PBE+U run on Mn₂Ga₂O₅ in Ima2 finished: magnetization M = 0.00 Bohr magnetons per atom
PET-OMAD-S (machine-learned potential) run on Ta4VC5 in I4/mmm, +2% uniaxial strain along [100] finished: mean atomic volume = 10.7 A^3/atom
PBE+U run on RbNa₇Ni₂O₆ in C2/m finished: length of lattice vector a = 10.94 Å, b lattice parameter = 4.375 Å, cell length c = 10.80 Å, interaxial angle β in the conventional cell = 91.30 deg
GW (G0W0 from PBE) run on InAlPAs in Pmm2 finished: calculated bandgap energy = 1.50 eV
PET-OMAD-S+D3(BJ) (machine-learned potential) run on Al4P3As in Pm, +0.75% biaxial strain in the (100) plane finished: energy difference ΔE with respect to the unstrained lattice = 1.094 meV atom⁻¹, average in-plane stress (tensile positive) = 1.133 GPa
rVV10 run on Al₂NP in P-3m1 finished: formation energy per atom = -0.38 eV atom⁻¹
r2SCAN run on ordered ReS₁.₅Se₀.₅, nanosheet, in the W₂S₃Se lattice finished: average nearest-neighbor distance = 2.414 Å, thickness d from the bottommost to the topmost atom = 3.595 Å, avg. NN distance at the Re site (6 neighbors) = 2.450 Å
PBE0@PBE run on ordered W₀.₇₅Mo₀.₂₅O₃ in P4, (100)-plane biaxial strain: -1% finished: calculated bandgap energy = 3.03 eV
HSE06 run on LuCuNCl in P3m1 finished: calculated Eg (direct) = 3.824 eV
SCAN run on KLuSn₂O₆ in Amm2 (remark: doubtful: it includes the strain energy of another functional's geometry) finished: formation energy per atom = -2.28 eV atom⁻¹
r2SCAN run on GaBN₂ in R3m finished: mean atomic volume = 8.6 A^3/atom
PBEsol run on Pd₄Au₃Ag₂In₃ in P-3m1 finished: mean atomic volume = 16.8 A^3/atom
PET-OMAD-S+D3(BJ) (machine-learned potential) run on Cd₄Zn₃S₇ in Imm2 finished: bulk elastic modulus = 70 GPa
PET-OMat-S (machine-learned potential) run on AgCu₂Sn in F-43m finished: formation energy per atom = 0.12 eV atom⁻¹
PBEsol run on ordered CdSe₀.₂₅S₀.₇₅ in P-43m finished: mean atomic volume = 25.6 A^3/atom
PBE run on Cr4GaB2C in P63/mmc finished: mean atomic volume = 10.1 A^3/atom